Computed values

We ran vdW-DF2 on Be2Hg2STe3 [No. 25] and found that its E_f is -0.2 eV/atom. We ran PET-OMat-S (machine-learned potential) on TiMoN (titanium molybdenum nitride) [No. 157] and found that its E_f is -1.0 eV/atom. When RbInF2Cl2 [P4/mmm] is calculated with PET-MAD-S 1.6 (machine-learned potential), the E_f is -2.4 eV/atom. We ran HSE06 on LaAgGa2 [R-3m] and found that its E_f is -0.5 eV/atom. When GaAl5P3As3 [No. 156] is calculated with r2SCAN+SOC, the E_f is -0.6 eV/atom. We ran HSE06 on Y3NiGa3Si2 (yttrium nickel gallium silicide) [No. 189] and found that its E_f is -0.8 eV/atom. When Ta3CN2 [Cm] is calculated with HSE06 (remark: doubtful: it includes the strain energy of another functional's geometry), the E_f is -1.0 eV/atom. We ran r2SCAN+SOC on Mg3Cd2HgS6 (magnesium cadmium mercury sulfide) [No. 156] and found that its E_f is -1.1 eV/atom. We ran r2SCAN-L on LiMgSeI [No. 160] and found that its E_f is -1.4 eV/atom. We ran r²SCAN on Ba5SrSSe3Te2 [No. 8] and found that its E_f is -2.3 eV/atom. We ran PET-MAD-S 1.6 (machine-learned potential) on BaSrCl4 (barium strontium chloride) [No. 123] (1:1 superlattice) and found that its E_f is -2.9 eV/atom. When Al5As3Sb2 [No. 160] is calculated with MACE-MPA-0 (machine-learned potential), the E_f is -0.3 eV/atom.